1. TiSi3O8 (space group P2/m), +1% biaxial strain in the (001) plane: DFT-PBEsol directionally averaged hole effective mass (harmonic mean) 1.500 m_0, strain energy 2.483 meV per atom, average in-plane stress (tensile positive) 4.796 GPa
2. Cu2CdSiS2Se2 (space group C2), +1.5% shear strain between [100] and [010]: DFT-HSE06 electron band mass 0.18 m_0
3. CsHg2InTe4 (space group I222): PET-OMat-S (machine-learned potential) ΔHf -0.5 eV per atom
4. cinnabar (mercury sulfide) (space group P3221): TPSS calculated E_gap 1.8 eV; vs expt.: band gap = 2.0 eV (α (cinnabar, hexagonal))